A vacancy–Ti defect pair (v_O–Ti_Mg) in magnesium monoxide (MgO) (charge +1, spin 1/2, about C2v symmetry, nucleus: Mg with 5 O at 2.06 to 2.14 Å, 3.0 Å from the atom with the most spin, mean of 2 alike) was studied in HSE06 (remark: the isotropic part lacks core polarization), where its magnesium-25 hyperfine interaction along the principal axis of weakest coupling equals 1.23 MHz, its ²⁵Mg principal hyperfine coupling constant of intermediate magnitude equals 1.73 MHz and its largest-magnitude ²⁵Mg A-tensor eigenvalue equals 1.98 MHz.
A Hf atom (bonded to 4 N, and to 2 F of the surface) of intact adsorbed Hf(NMe2)4 on AlN(0001) surface with three F atoms per four surface Al atoms (coverage 1.00 per nm²) was studied in r2SCAN+rVV10 (remark: the slab has an unscreened polarization field; partly dissociated, with a bond stretched by over 18%; a bond of the surface opens), where its minimum bond distance r_min(Hf–N) equals 2.03 Å, its longest Hf–N bond equals 2.41 Å, its d_min(Hf_ads–F_surf) equals 2.15 Å, its distance from Hf to the farthest surface F atom bonded to it equals 2.16 Å and its vertical distance above the highest heavy atom of the adsorbate-free surface equals 1.2 Å.